## orthorhombic Au₅Nb [Cmmm, No. 65], +1% (001) biaxial strain
MS0 results
calculated energy band gap: 0.00 eV